Calculated properties

amorphous In-Ga oxide (In:Ga = 2:1), O atom (bonded to 1 In and 2 Ga; 3.84 Å from the defect) at an O vacancy (charge +2; the missing O was bonded to 2 In and 1 Ga; nearest metals Ga at 2.6 Å, In at 2.6 Å, In at 2.8 Å, In at 3.2 Å and In at 3.4 Å); LAK on r2SCAN geometries (remark: such values missed their lab check; a learned potential made the glass; includes a lasting rearrangement of the glass); nuclear quadrupole coupling constant C_Q of ¹⁷O: -2.92 MHz
polar orthorhombic Hf0.5Zr0.5O2 (space group 29) with cation-site Ga at 12.5% and compensating O vacancies on 3.12% of the O sublattice, -2% biaxially strained (001) film, disorder represented by a single Hf14Zr14Ga4O62 SQS, concerted polarization flip, polar and spacer layers exchanging roles; DFT (r2SCAN) (remark: not checked against measurements); barrier height for polarization switching: 51.9 meV per formula unit; energy difference between the reversed and initial states at fixed dopant positions: 48.4 meV per formula unit; ferroelectric polarization Ps along c, half of the total reversal 2P_s: 43.6 μC cm⁻²
an O vacancy with added 2 H near the interface of Al2O3 on Ga-terminated GaAs(001), 0.1 Å into the amorphous Al2O3 from interface 1, the upper cation-terminated (001) face of GaAs against Al2O3; hybrid DFT (HSE06) (remark: one site in one model; one charge is only metastable; this method missed its lab check); thermodynamic charge-state transition energy (0/-1) from the valence band top of GaAs: 1.91 eV
bixbyite diindium trioxide (Ia-3), Ag at the In position, global-minimum configuration found for each charge state; DFT (r2SCAN) (remark: the supercell may bias an open shell's anisotropy; not checked against measurements); lower bound over defect orientations of the formation energy change per unit tensile biaxial strain in the (001) plane, charge +1, Fermi level at VBM: -13 meV/%; maximum dE_f/dε over defect orientations for biaxial tensile strain in the (001) plane, q = +1, EF at the VBM: 34 meV/%; strain sensitivity of the defect formation energy under [110] uniaxial tensile stress, signed minimum over orientations (q = +1, Fermi level at VBM): -13 meV/%; strain coefficient of the formation energy (tension positive) for uniaxial loading along [110] with free lateral relaxation, most positive over orientations, charge +1, Fermi level at EV: 36 meV/%
CuAu-I ordered In0.5Ga0.5As (P-4m2), Ni at the Ga position, ordered phase of the alloy, minimum-energy defect configuration at each q; DFT (r2SCAN) (remark: not checked against measurements); lowest principal value of the elastic dipole tensor for q = -1, EF = E_VBM (positive = expansive): -5.5 eV; middle principal elastic dipole moment at charge -1, Fermi level at VBM (sign convention: positive expands the crystal): -2.8 eV; most positive principal value of the elastic dipole tensor for charge state -1, Fermi level pinned at the VBM (positive for an expansive defect): -0.7 eV
scandium trialuminide (Al3Sc) (Pm-3m), random substitution of aluminum by zinc, Al-site fraction 16%, overall site fraction 12.0/100; r2SCAN on PBEsol geometries; g(EF), electronic density of states per atom at the Fermi level: 0.31 states/(eV atom)
the aqueous cleavage of the Si-N bond of Si(NHSiH3)2(NH2)-NHSiH3 (a cluster model of silicon nitride) by OH⁻ with N(CH3)4⁺, 3 further explicit waters, etchant at 1 mol/L, its parts already together, associative path; ωB97M-V/C-PCM//B3LYP-D4 (remark: this method missed its lab check; in ωB97M-V/SMD it lies below a neighboring minimum, so is no barrier from that side); ΔG(TS3, Si–N cleavage) vs. separated reactants at 25 °C: 42.1 kJ/mol
an O vacancy near the interface of SiO2 on Si(001), 0.1 Å into the Si from interface 1, total charge 0, reaction: Si-Si + HCl → Si-Cl + H-Si; r2SCAN+rVV10 (remark: one path at one site in one model; not checked against measurements); EIS relative to neutral site + HCl(g): -0.38 eV; TS energy referenced to the separated reactants, neutral site and gas-phase HCl: 0.69 eV; relative energy of the final state (zero: separated neutral site and HCl gas molecule): -0.09 eV
amorphous In-Ga-Zn-O (In:Ga:Zn = 1:1:4), O atom (bonded to 4 Zn at 1.93 to 1.97 Å), quenched structure 6, no defects; DFT (r2SCAN) (remark: such values missed their lab check; a learned potential made the glass); nuclear quadrupole coupling constant C_Q of ¹⁷O: -2.51 MHz; EFG asymmetry parameter η: 0.88
Ni at the grain boundary of a Σ5 (001) twist bicrystal of fcc Rh, substitutional solute on the Rh site, 1.38 atoms nm⁻²; DFT (r2SCAN); shortest Ni–Rh interatomic distance: 2.62 Å; net Bader charge of the Ni solute atom: 0.23 e; segregation-induced normal expansion of the grain boundary, relative to the undecorated boundary: -0.03 Å
CdSe (P63mc), wurtzite structure, in shear on (0001) along [1-100], other stresses relaxed; RPBE; Cauchy shear stress τ under 21% shear deformation: 2.23 GPa; Cauchy shear stress τ under 24.5% shear deformation: 2.43 GPa; Cauchy shear stress τ under 28% shear deformation: 2.57 GPa; Cauchy shear stress τ under 31.5% shear deformation: 2.62 GPa; Cauchy shear stress τ under 33.2% shear deformation: 2.59 GPa; Cauchy shear stress τ under 35% shear deformation: 2.48 GPa
InAl3P4 (P-43m), Gd on In's site, an ordered alloy; DD-RSH-CAM; nearest-neighbour Gd–P distance, charge state 0: 2.65 Å; off-center distance of the Gd dopant, charge state 0: 0.02 Å
CH3CHC adsorbed on the Ir(100) surface; RPBE//rev-vdW-DF2 (remark: the same calculation in rev-vdW-DF2 missed its lab check); formation energy w.r.t. CH4(g) + H2(g): 2.77 eV
unmodified aluminum (111), ordered monolayer of the phosphonic acid C7H9O3P (R-PO(OH)2 → RPO3H* + ½ H2, R = benzyl); BEEF-vdW on rev-vdW-DF2 geometries (remark: this kind of calculation missed its lab check); energetically most favorable coverage on a per-molecule basis (out of 3.63, 4.15 and 4.84): 3.63 molecules/nm²
B-Nb2O5 (C2/c), La on Nb's site; r2SCAN with HSE06 band edges (remark: less sure for a partly filled d or f shell; a charge may not be stable; the host's gap is unsure); (2+/+) CTL above the VBM: 1.34 eV; (2+/+) CTL below the CBM: 2.72 eV; (+/0) CTL above the VBM: 1.48 eV; (+/0) CTL below the CBM: 2.58 eV
regular C-C bond with added Cl in interface model 4 of SiO2 on the polar faces of 4H-SiC, depth 1.1 Å in the 4H-SiC, SiO2 on Si-face (0001), interface 1; DFT (r2SCAN) (remark: one site in one model; a metastable level in HSE06; the passivant doesn't stay bonded at the defect; the defect moves or rebonds away from this site; the same calculation in HSE06 missed its lab check); Fermi level above the 4H-SiC VBM at which charge states +1 and 0 have equal formation energy: 1.00 eV
wurtzite ZnO (P63mc), Na on Zn's site next to S on O's site, charge 0, spin 1/2, about C3v symmetry; hybrid DFT (HSE06) (remark: this charge is never the stable one); spin population summed over all Na atoms: 0.03 electrons; spin population summed over all O atoms: 0.29 electrons; spin population summed over all S atoms: 0.65 electrons; spin population summed over all Zn atoms: 0.03 electrons
cobalt metal (Co) (Fm-3m), atomic nitrogen adsorbed on the (111) surface, vicinal (332) face without reconstruction, 11.3 Å terraces separated by close-packed B ledges (triangular microfacets), one N per 7.3 Å of ledge, occupying an hcp hollow at the centre of the terrace and bonding to 3 terrace Co; DFT (PBEsol) (remark: converged only to about 0.04 eV); work function change relative to the clean surface: 0.06 eV
elemental silicon (Si), complex formed by interstitial Mn and Ga on a lattice site, charge +1, spin 5/2, about C3v symmetry, nucleus: Ga with 4 Si at 2.33 to 2.49 Å and 1 Mn at 2.47 Å, part of the defect, 2.47 Å from the atom with the most spin; r2SCAN on HSE06 geometries; site spin magnetisation (Voronoi-cell integration): 0.067 electrons
water attack on cluster-modeled SiO2 (Si(OSiH3)(OH)2-OSiH3) with Si-O bond rupture in aqueous solution, 2 additional explicit water molecules, pure water, associative pathway, not the lowest one found; PBE0-D3(BJ)/SMD//B3LYP-D4 (remark: this method missed its lab check); activation free energy at 25 °C (largest rise from the reactants or any earlier minimum): 88.5 kJ/mol
aluminium nitride (AlN), complex formed by a N-site vacancy and Hf at the Al position, charge +1, spin 1/2, about Cs symmetry, nucleus: Hf with 4 N at 2.04 to 2.88 Å, part of the defect and with the most spin; DD-PBE0 on HSE06 geometries (remark: hardly checked against measurements for such a metal; the orbital term is left out, and may be large; the isotropic part lacks core polarization); isotropic hyperfine coupling constant of ¹⁷⁷Hf: 27.5 MHz; ¹⁷⁷Hf dipolar HFC A_dip (A∥ = A_iso + 2A_dip): 27.5 MHz
beta-trisilicon tetranitride (P63/m), complex formed by a Si antisite on the N site and Ge at the Si position, q = +2, point group Cs; PBEsol at r2SCAN's lattice; ⟨d(Si–N)⟩ over 3 N neighbors of the defect Si: 1.708 Å
parallel-plate capacitor of wurtzite-type Al0.67Sc0.33N(0001) with both Pt(111) plates grounded, 8-cation-plane film, zigzag-chain ordered alloy, fcc Pt electrodes strained in-plane to match the film, sharp interfaces, single domain, Ru monolayer in place of the interfacial Pt plane of the top electrode, P directed toward the top interface; r2SCAN+rVV10 (remark: not checked against measurements); zero-field out-of-plane polarisation of the structure at the film centre, referenced to the layered hexagonal structure: 106.5 μC cm⁻²; electric displacement field at the center of the film: 106.5 μC cm⁻²; out-of-plane strain εzz in the middle of the film (vs. bulk at the same in-plane lattice constants): -0.1 %; average out-of-plane polar off-centering of cations relative to anions in the bulk: 0.50 Å
Cu(111) (clean surface), surface Cu atom (bonded to 9 Cu, and to C of the adsorbate; 0.1 Å above the adsorbate-free surface's top heavy atom; one of 3 alike) beside the adsorbed product of the step InMe3 → InMe2* + Me*, coverage 1.14 × 10¹⁴ cm⁻²; r2SCAN ΔSCF on r2SCAN+rVV10 geometries (remark: its lab check passed, but had no case like this; the product may have lower forms); binding energy of the Cu 2p3/2 photoemission line (zero at the Fermi level, calibrated using one measured line): 932.62 eV; Cu 2p3/2 core-level shift with respect to the substrate line: -0.18 eV; Cu 2p3/2 CLS in the initial-state approximation, relative to the substrate peak: -0.20 eV; relaxation contribution to the Cu 2p3/2 chemical shift with respect to the substrate peak: 0.02 eV
gas-phase dissociative electron attachment e⁻ + Mg(SiMe3)Cl → MgCl⁻ + SiMe3; CCSD(T)//ωB97X-D3(BJ) (remark: not checked against measurements); thermodynamic threshold (T = 0 K): 0.90 eV
h-boron nitride, complex formed by a B antisite on the N site and a B antisite on the N site, at the measured lattice, charge +1, spin 1/2, about Cs symmetry, nucleus: B with 2 N at 1.41 to 1.42 Å and 1 B at 1.62 Å, 1.62 Å from the atom with the most spin, mean of 2 alike; PBEsol on HSE06 geometries; ¹¹B Fermi contact term A_iso: -9.05 MHz; ¹¹B anisotropic hyperfine constant b (A∥ = a + 2b): -0.69 MHz; e²qQ/h for ¹¹B: 4.07 MHz; site spin magnetisation (Voronoi-cell integration): 0.001 electrons
amorphous GaZnO_x (Ga/Zn = 2/1), O atom (bonded to 3 Ga; 2.77 Å from the defect) at an O vacancy holding one H (charge +1; as H on metal; the missing O was bonded to 2 Ga and 1 Zn; nearest metals Zn at 1.9 Å, Ga at 2.0 Å, Ga at 2.5 Å, Ga at 3.1 Å and Ga at 3.2 Å); DFT (r2SCAN) (remark: such values missed their lab check; a learned potential made the glass); nuclear quadrupole coupling constant C_Q of ¹⁷O: 6.65 MHz; EFG asymmetry parameter η: 0.31
tetragonal germanium(IV) oxide, Fe at the Ge position; hybrid DFT (HSE06); nearest-neighbour Fe–O distance, charge state +1: 1.83 Å; off-center distance of the Fe dopant, charge state +1: 0.00 Å; nearest-neighbour Fe–O distance, charge state 0: 1.86 Å; off-center distance of the Fe dopant, charge state 0: 0.00 Å; nearest-neighbour Fe–O distance, charge state -1: 1.96 Å; off-center distance of the Fe dopant, charge state -1: 0.00 Å
monoclinic ZrO2 (P21/c), F on O's site next to Ga on Zr's site, charge +1, spin 1/2, on the O site with 3 Zr at a mean 2.09 Å, about C1 symmetry, nucleus: F with 2 Zr at 2.10 to 2.12 Å and 1 Ga at 2.40 Å, part of the defect, 2.78 Å from the atom with the most spin; hybrid DFT (HSE06) (remark: a lower, rearranged state exists; in a test radical the isotropic part was over 25% off the all-electron value); isotropic ¹⁹F hyperfine coupling constant: -3.18 MHz; ¹⁹F axial hyperfine parameter (A∥ − a_iso)/2: 4.19 MHz
initially bare ZrN(100), after replacing 9.5 N per nm² by 2 O each, 0.84 nm² cell; r2SCAN+rVV10 (remark: a rebuilt layer, which a real surface needn't reach; the slab may be too thin); work function: 2.93 eV; ΔΦ relative to the unmodified surface: 0.65 eV
amorphous GaZnO_x (Ga/Zn = 1/5), Zn atom (bonded to 4 O; 3.92 Å from the defect) at interstitial H (charge -1; as H on metal; nearest metals Zn at 1.6 Å, Zn at 1.7 Å, Zn at 3.1 Å, Zn at 3.5 Å and Ga at 3.5 Å); DFT (r2SCAN) (remark: such values missed their lab check; a learned potential made the glass; usually not the lowest form at this charge; includes a lasting rearrangement of the glass); ⁶⁷Zn quadrupole coupling C_Q (eQV_zz/h): -32.0 MHz; EFG asymmetry parameter η: 0.18
surface reaction TaBr(a) → Ta(a) + Br(a) over Al-terminated Al3Ta(110) precovered by Ta at 17.9 per nm², slab cell with a surface area of 1.4 nm²; rev-vdW-DF2; d(Ta–Br) at the transition state for the bond being cleaved: 3.47 Å; TS imaginary mode frequency with a frozen slab (absolute value): 31 cm⁻¹; q_ads(TS), net Bader charge: -0.80 e; ZPE(TS) − ZPE(reactant state): 0.00 eV